formula; symmetry; system; method; remark; result
Al₃CuNb₂; P6₃/mmc; -; r2SCAN; -; "a-axis length 5.125 angstrom; cell length c 7.958 angstrom; density 6.059 g/cm^3; average nearest-neighbor distance 2.622 angstrom; shortest interatomic distance 2.493 angstrom"
ordered MgS₀.₂Te₀.₂Se₀.₆; Cm; -; SCAN; doubtful: it includes the strain energy of another functional's geometry; alloy formation enthalpy from the Imm2 parent compounds Mg₅SSe₄ and Mg₅STe₄ 8.337 meV/atom
C₃Nb₂Ta₃Ti; P3m1; -; r²SCAN+D3(BJ)-ATM; -; average DOS within approximately ±0.4 eV of the Fermi level 0.454 states/eV per atom
LaTa2Ir2; I4/mmm; -; LDA; -; average DOS within approximately ±0.4 eV of the Fermi level 0.607 states/eV per atom
Al₄PdSi; I4₁/amd; neutral aluminum vacancy (V_Al), simulation box of 48 atoms; BEEF-vdW; -; average DOS within approximately ±0.4 eV of the Fermi level 0.288 states/eV per atom
inverse Heusler CoGaMn₂; F4̄3m; substitutional rhodium impurity at the cobalt site (Rh_Co), 1/8 substitution; r2SCAN; doubtful; ΔE_sub -1.1 eV
Ru₅V₃; Pbam; (100) slab, 10.4 Å thick film; HSE06; -; average DOS within approximately ±0.2 eV of the Fermi level 0.391 states/eV per atom
PdRuTi₄; P4/mmm; -; PBEsol; -; "average DOS within approximately ±0.2 eV of the Fermi level 0.673 states/eV per atom; VRH shear modulus G 81.96 GPa; VRH Young's modulus 211.3 GPa; c11 291.1 GPa; c12 104.7 GPa; c13 123.8 GPa"
Fe₄HfPd; F4̄3m; neutral hafnium vacancy (V_Hf), 24-atom supercell, referenced to the pure elements; r²SCAN+rVV10; doubtful: it includes the strain energy of another functional's geometry; formation enthalpy 4.4 eV
Cu₃O₁₂Ti₄; Im3̄; substitutional tungsten impurity at the titanium site (W_Ti), 1/8 substitution; HSE12s; -; average DOS within approximately ±0.4 eV of the Fermi level 0.312 states/eV per atom
InGa5P5As; Cm; Sn substituting for P (site 5 of 5), 1 in 15; HSE06; -; "computed largest energy gap near the Fermi level 0.490 eV; computed E_LUMO − E_HOMO 0.000 eV"
Mg2Sc2Cu; I4/mmm; (110) surface, 9.2 Å film; PBEsol; -; average DOS within approximately ±0.2 eV of the Fermi level 0.842 states/eV per atom
CaHPZn; P6₃mc; (112̄0) slab, 6.0 Å thick film; HSE06; -; "geometric slab thickness excluding atomic radii 4.254 angstrom; shortest interatomic distance 1.654 angstrom"
Fe2Si; P4/mmm; -; SevenNet-0 (machine-learned potential); -; volume 11 Å^3/atom
NiPd₂; I4/mmm; (001) slab, 5.4 Å thick film; r2SCAN; -; net spin moment 0.6 μB per atom
MgPd2As; Pnma; (001) surface, 8.4 Å film; r2SCAN; -; γ_surf 1.0 J m⁻²
tetragonal HfO₃Sr; -; substitutional sodium impurity at the hafnium site (Na_Hf), dopant: Na, 25%; r2SCAN; -; "a-axis length 5.736 angstrom; cell length c 8.464 angstrom; mean dopant-site bond length (CN = 6) 2.296 angstrom; change in cell volume per atom 2.506 %"
PdPtSi; Pm; -; OFR2; -; average DOS within approximately ±0.4 eV of the Fermi level 0.223 states/eV per atom
Nb2PdAl3; P63/mmc; (10-10) surface, 4.5 Å film; r2SCAN; -; "average nearest-neighbor distance 2.556 angstrom; geometric slab thickness excluding atomic radii 3.136 angstrom; shortest interatomic distance 2.511 angstrom"
L21 AlCo₂Ti; -; substitutional rhodium impurity at the cobalt site (Rh_Co), 1/16 substitution; r²SCAN+rVV10; -; "average DOS within approximately ±0.4 eV of the Fermi level 0.341 states/eV per atom; total spin moment per cell 8.001 μ_B; largest local spin magnetic moment μ_spin 0.940 μ_B"
Ti2Sn; P63/mmc; Zn substituting for Sn, 1 in 12; PBEsol; doubtful; ΔE_sub 0.8 eV
LaPt2Ge; Pnma; (110) surface, 7.7 Å film; vdW-DF3-opt2; doubtful: it includes the strain energy of another functional's geometry; γ_surf 1.2 J m⁻²
Ge₇Ti₄Zn; I4̄m2; neutral zinc vacancy (V_Zn), simulation box of 48 atoms; HLE17; -; average DOS within approximately ±0.4 eV of the Fermi level 0.510 states/eV per atom
Co₃Ti; P6₃/mmc; (0001) slab, 14.4 Å thick film; PBEsol; doubtful; net spin moment 0.7 μB per atom